Ag1 Al1 Zr1 in P-6m2; r2SCAN-L; volume 18.7 Å³/atom